First-principles data

Crystal, Space group, System, Theory, Remark, Result
SnZrSe4, I-4, "+3% biaxial strain in the (001) plane, other dimensions held", GGA-PBE, -, "hole effective mass mh* harmonically averaged over directions 1.147 m0; strain energy 1.872 meV per atom; average in-plane normal stress (+ tensile, − compressive) 0.396 GPa"
Mg₃AsH₃, Pm3̄m, -, WC, -, hole effective mass mh* harmonically averaged over directions 0.655 m0
Zn5S3SeTe, R3m, -, DFT-LDA, doubtful: the gap is so narrow that the bands may be inverted, hole effective mass mh* harmonically averaged over directions 0.248 m0
CdZnMg₄O₆, Pm, -0.5% (001) biaxial strain, GGA-PBE, doubtful, hole effective mass mh* harmonically averaged over directions 1.571 m0